GLLB-SC run on SnGeSSe (Pmc2_1), two-dimensional crystal, 2-layer slab finished: hole mass (harmonic mean over directions) = 0.520 m_e
LDA run on InAl2B3N6 (P31m) finished: hole mass (harmonic mean over directions) = 0.912 m_e, highest zone-centre vibration of the computed cell = 1058 cm⁻¹
PBEsol run on Sn2SiGeO8 (Imm2) finished: hole mass (harmonic mean over directions) = 1.361 m_e, shear modulus (Hill average) = 98.16 GPa, Young's modulus (Hill average) = 254.7 GPa, highest zone-centre vibration of the computed cell = 825.6 cm⁻¹, Poisson's ratio (Hill average) = 0.297, longitudinal speed of sound in a polycrystal = 7.416 km/s
MS2 run on tungsten disulphide (P6_3/mmc), two-dimensional crystal, 2-layer slab finished: hole mass (harmonic mean over directions) = 0.868 m_e